r2SCAN+rVV10 with HSE06 band edges run on 3R-molybdenum disulfide (space group R3m), H_{S}, lattice site of multiplicity 3 and Wyckoff letter a, bonded to 3 Mo, bond lengths averaging 2.40 Å (remark: this method missed its lab check) finished: charge-state transition level (+/0) referenced to the VBM = 0.26 eV, charge-state transition level (+/0) under the CBM = 1.17 eV, charge-state transition level (0/-) referenced to the VBM = 0.81 eV, charge-state transition level (0/-) under the CBM = 0.62 eV
r²SCAN run on amorphous oxide of In and Zn in the atomic ratio 1:3, O atom (bonded to 4 Zn; 2.58 Å from the defect) at interstitial H (charge +1; as a hydroxyl; nearest metals Zn at 2.3 Å, Zn at 2.4 Å, Zn at 2.5 Å, Zn at 2.6 Å and Zn at 2.7 Å) (remark: such values missed their lab check; a learned potential made the glass) finished: ¹⁷O quadrupolar coupling constant C_Q = 2.67 MHz, electric field gradient asymmetry parameter = 0.18
r²SCAN run on amorphous In-Ga-Zn-O (In:Ga:Zn = 3:1:2), Zn atom (bonded to 4 O; 2.43 Å from the defect) at interstitial H (charge +1; as a hydroxyl; nearest metals Zn at 2.4 Å, In at 2.7 Å, In at 2.7 Å, In at 2.7 Å and Ga at 3.4 Å) (remark: such values missed their lab check; a learned potential made the glass; the sign means little, as η is near 1) finished: electric quadrupole interaction constant C_Q(⁶⁷Zn) = -19.6 MHz, electric field gradient asymmetry parameter = 0.94
PBE0-D3(BJ)//ωB97X-D3(BJ) run on CI2 + F⁺ + 2e⁻ channel in the electron ionization of gas-phase CFI2 (remark: not checked against measurements) finished: Eth (thermochemical, 0 K) = 21.86 eV
optB88-vdW//rev-vdW-DF2 run on the reaction Ru(CO)4* → Ru(CO)3* + CO* on Al-terminated RuAl(100) (remark: the same calculation in rev-vdW-DF2 missed its lab check; it probably has a faster way to split) finished: Ea from the adsorbed reactant = 0.03 eV, ETS − E(gas-phase reactant) = -3.07 eV
transition-state theory on RPBE//r2SCAN+rVV10 run on otherwise H-covered Ge(001)-2×1, strained by −1.5% in its plane, reaction Cl* + H* → HCl(g) (recombinative desorption) with one atom from each of two neighbouring top atoms that aren't dimerised (GeH-Cl and GeH-H), 2.48 nm² cell (remark: r2SCAN+rVV10 missed its lab check on barriers; a lower path may exist) finished: log10 of the rate coefficient for crossing the barrier, in s⁻¹, at 300 °C = -0.6, log10 of the rate coefficient for crossing the barrier, in s⁻¹, at 400 °C = 1.4, log10 of the rate coefficient for crossing the barrier, in s⁻¹, at 500 °C = 3.0
rev-vdW-DF2 on r2SCAN+rVV10 geometries run on SiN:H (amorphous, H content 20 at.%, model Si44N62H26), reaction Si-N + H2S → Si-SH + H-N of one molecule with one Si-N bond, at one 1.79 Å bond picked for a low transition state, for a low product and as typical, with the attacked Si bonded to 1 H and 3 N, and the leaving N to 1 H and 2 Si at angles of 109° and 136° to the bond (remark: barely checked against measurements; the glass is a bond-switching model; probably about 0.2 eV too low, to judge by coupled cluster on molecules; includes a lasting rearrangement of the glass) finished: transition state energy ETS (referenced to the free gas and pristine glass) = 0.20 eV
rev-vdW-DF2 on r2SCAN+rVV10 geometries run on single K atom on freestanding graphene with a H-terminated four-atom hole (one C and its three neighbours), one H on each of 6 rim atoms (remark: the same calculation in r2SCAN+rVV10 missed its lab check) finished: maximum binding energy over all sites, relative to the free atom (positive = bound) = 1.83 eV, transition-state energy relative to the isolated atom, for passage through the sheet = -0.46 eV, energy at the global minimum site vs. adatom on the pristine sheet = -0.58 eV, transition-state energy for passing through the sheet, relative to an adatom on the pristine sheet = 0.79 eV
rev-vdW-DF2//r2SCAN+rVV10 run on fluorinated monoclinic HfO2(-111), with 18.3 F per nm², reaction Hf* + 4 F* + 3 NH3(g) → Hf vacancy + HfF(NH2)3(g) + 3 HF(g) at a top Hf atom (originally bonded to already come out onto the surface, 6.3 Å from its site, and has 6 F), in a rebuilt form of the surface, 1.31 nm² cell (remark: r2SCAN+rVV10 missed its lab check on which materials etch; the surface has many rebuilt forms, and lower ones may exist; the surface is metastable, as it has a lower form) finished: net reaction energy per atom removed = 5.79 eV
DD-PBE0 on HSE06 geometries run on wurtzite gallium nitride (space group P6_3mc), V_{N}, charge +2, spin 1/2, about C3v symmetry, nucleus: N with 4 Ga at 1.88 to 2.00 Å, 3.3 Å from the atom with the most spin, mean of 3 alike (remark: this charge is never the stable one) finished: isotropic part of the nitrogen-14 hyperfine tensor = 3.06 MHz, axial part b of the ¹⁴N hyperfine interaction (A∥ = a_iso + 2b) = 1.12 MHz, e²Qq/h (¹⁴N) = 0.63 MHz, net spin within the atom's Voronoi cell = 0.021 electrons
CCSD(T)//ωB97X-D3(BJ) run on Rh(PF3) + H⁺ + 2e⁻ channel in the electron ionization of gas-phase RhH(PF3) (remark: not checked against measurements) finished: Eth (thermochemical, 0 K) = 16.49 eV
r²SCAN run on monoclinic zirconia, C_{O}–C_{O} complex, charge +4, at a 3-fold site of O, C1 symmetry, atom: one of the defect's two C, with 1 C, 4 Zr and 5 O as neighbours finished: Einstein frequency along the stiffest axis (all other atoms fixed) = 1184 cm⁻¹, ν̃_E (intermediate-stiffness axis, all other atoms fixed) = 482 cm⁻¹, Einstein-oscillator wavenumber ν̃_E for one atom vibrating along its axis of smallest force constant in an otherwise rigid lattice = 455 cm⁻¹